Computed values

Formula  Space group  Method  B/G ratio  Speed of sound (longitudinal) [km s⁻¹]  Transverse sound velocity [km s⁻¹]  Average sound speed v_avg [km s⁻¹]  Debye temperature θ_D [K]  κ_ph,min [W/(m K)]
BaBOF3  P21/c, #14  r2SCAN  1.71  4.51  2.59  2.87  364  0.98
Ba3AlP3  Cmce  r²SCAN+rVV10  2.17  4.18  2.23  2.49  238  0.50